Simulation summary

Compound, Symmetry, Theory, Atomic volume [Å3/atom]
La₃SO₃, "R-3, rhombohedral", PBEsol, 20.4
FrNbF₆, "R-3, rhombohedral", r2SCAN, 18.6